{"formula": "LiNbN2", "sg": "P63/mmc", "xc": "r2SCAN+rVV10", "volume per atom [Å³ per atom]": 10.5}
{"formula": "caesium silver iron chloride", "sg": "Fm-3m", "xc": "HSE06", "formation energy from the elements [eV per atom]": -1.48}